Simulation summary

TPSS gives hexagonal Ru$_2$BC (space group P$\bar{6}$m2, hexagonal) (periodic 1/1 multilayer) a density of states within about 0.4 eV of the Fermi level of 0.358 states/eV per atom.
r2SCAN gives Y8ON (space group C2) (1 + 1 superlattice) a density of states within about 0.4 eV of the Fermi level of 1.255 states/eV per atom.
LDA gives B27-TiB a density of states within about 0.4 eV of the Fermi level of 0.559 states/eV per atom.
LDA gives tetragonal CuAl$_2$Ru$_2$ (space group P4/m, tetragonal) (periodic 1/1 multilayer) a density of states within about 0.4 eV of the Fermi level of 0.656 states/eV per atom.
HSEsol gives L10 CoNi (periodic 1/1 multilayer) a density of states within about 0.4 eV of the Fermi level of 0.344 states/eV per atom, a spin polarisation near the Fermi level of -44.26 % and a largest spin moment on one atom of 2.007 μB. Experiment gives CoNi (Fm-3m) an ordered moment of 1.8 μB (for Co, neutron diffraction).
MGGAC gives trigonal TaNbS$_4$ (space group P3m1, trigonal) (periodic 4/4 multilayer) a density of states within about 0.4 eV of the Fermi level of 0.548 states/eV per atom.
rSCAN predicts that monoclinic In$_2$AlGaN$_2$As$_2$ (space group Pc, monoclinic) (periodic 2/2 multilayer) has a density of states within about 0.4 eV of the Fermi level of 0.078 states/eV per atom.
LDA gives Co2Al2Ge (space group P-3m1) a density of states within about 0.4 eV of the Fermi level of 0.605 states/eV per atom.
PBEsol gives orthorhombic FeCoNi$_2$ (space group Pmm2, orthorhombic) a density of states within about 0.4 eV of the Fermi level of 0.857 states/eV per atom, a spin polarisation near the Fermi level of -45.55 % and a largest spin moment on one atom of 2.730 μB.
PBEsol predicts that cubic YHoGa$_4$ (space group F$\bar{4}$3m, cubic) (periodic 1/1 multilayer) has a density of states within about 0.4 eV of the Fermi level of 1.241 states/eV per atom, a spin polarisation near the Fermi level of -62.45 % and a largest spin moment on one atom of 3.537 μB.
MS-B86bl predicts that trigonal Nb$_2$C (space group P$\bar{3}$m1, trigonal) has a density of states within about 0.4 eV of the Fermi level of 0.474 states/eV per atom.
HSE06 predicts that FeB-type TiSi (space group Pnma, orthorhombic) has a density of states within about 0.4 eV of the Fermi level of 0.253 states/eV per atom.
r2SCAN+SOC gives tetragonal Ba$_2$ScBiN$_6$ (space group P4/mmm, tetragonal) (periodic 1/1 multilayer) a density of states within about 0.4 eV of the Fermi level of 1.000 states/eV per atom.
r2SCAN gives trigonal Ca$_2$Ni$_3$CuSiGe (space group P3m1, trigonal) (periodic 1/1 multilayer) a density of states within about 0.4 eV of the Fermi level of 0.476 states/eV per atom.
HSE12 gives trigonal NbSeS (space group P3m1, trigonal) (periodic 3/3 multilayer) a density of states within about 0.4 eV of the Fermi level of 0.576 states/eV per atom.
HSE06 gives CsCl-type MgLi a density of states within about 0.4 eV of the Fermi level of 0.355 states/eV per atom.
PBEsol gives tetragonal BaSr$_2$Mg (space group P4mm, tetragonal) a density of states within about 0.4 eV of the Fermi level of 1.209 states/eV per atom, a shear modulus (Hill average) of 8.58 GPa, a Young's modulus (Hill average) of 21.40 GPa, an elastic constant C11 of 25.55 GPa, an elastic constant C12 of 4.70 GPa and an elastic constant C13 of 12.34 GPa.
v2-sregTM gives Ti4In (space group Immm) a density of states within about 0.4 eV of the Fermi level of 1.242 states/eV per atom.
r2SCAN predicts that hexagonal AgAuIn$_4$ (space group P$\bar{6}$m2, hexagonal) (periodic 3/3 multilayer) (remark: doubtful: the k-mesh, or the interpolation on it, may be too coarse) has a density of states within about 0.4 eV of the Fermi level of 0.309 states/eV per atom.
BLYP predicts that hexagonal WAl$_5$ (space group P6$_3$22, hexagonal) has a density of states within about 0.4 eV of the Fermi level of 0.194 states/eV per atom.
r2SCAN+D4 predicts that orthorhombic Sr$_2$AlInBi$_4$ (space group Pmma, orthorhombic) (periodic 2/2 multilayer) (remark: doubtful: the k-mesh, or the interpolation on it, may be too coarse) has a density of states within about 0.4 eV of the Fermi level of 0.424 states/eV per atom.
PBEsol predicts that LaSc3As2P2 (space group Cmm2) (2 + 2 superlattice) (remark: doubtful: differences from other cells or methods may come from unequal k-meshes, smearings or other settings) has a density of states within about 0.4 eV of the Fermi level of 0.163 states/eV per atom.
HSE06 predicts that monoclinic Cd₂TeSSe₄ (space group C2/m) (m/n superlattice, m = 1, n = 1) has a density of states within about 0.4 eV of the Fermi level of 0.070 states/eV per atom.
LDA gives monoclinic CuSF (space group C2/m, monoclinic) a density of states within about 0.4 eV of the Fermi level of 0.452 states/eV per atom.